Calculations on HfTiZr6Pd4 in I4mm with r²SCAN yield a calculated E_gap of 0.00 eV.

With HSE06, we obtain for a neutral carbon vacancy in trigonal Nb2V2CN3 in P3m1, No. 156 (periodic cell with 32 atoms) a density of states within about 0.4 eV of the Fermi energy of 0.289 states/eV per atom.

Calculations on monoclinic Ca6La3Al2GaN3 in C2/m, No. 12 with HSE06 yield a density of states within about 0.4 eV of the Fermi energy of 0.589 states/eV per atom and a mixing energy relative to Ca2LaAlN and Ca2LaGaN in the P4/mmm structure of 0.382 meV/atom.

Calculations on trigonal Ru2CoNi3Al6 in P3m1, No. 156 with optB86b-vdW yield a density of states within about 0.4 eV of the Fermi energy of 0.496 states/eV per atom.

With PBEsol, we obtain for the orthorhombic BaSrCdAs2 (100) surface in Cmc21, No. 36 (film thickness 4.5 Å) an electron affinity of 1.72 eV.

Calculations on a neutral nitrogen vacancy in trigonal Sc9Al3N2 in P-3m1, No. 164 (periodic cell with 28 atoms) with PBEsol yield a density of states within about 0.4 eV of the Fermi energy of 0.854 states/eV per atom.

Calculations on the tetragonal TaNb2Al (110) surface in P4/mmm, No. 123 (film thickness 11.9 Å) with r2SCAN+SOC yield a density of states within about 0.2 eV of the Fermi energy of 0.825 states/eV per atom.

Calculations on the (100) surface of Tl5Br4I in C2/m (6.8 Å film) with HSE06 yield a mean nearest-neighbour (NN) spacing of 3.113 Å, a slab thickness between the outermost nuclei of 5.342 Å and a minimum atomic pair distance r_min of 3.074 Å.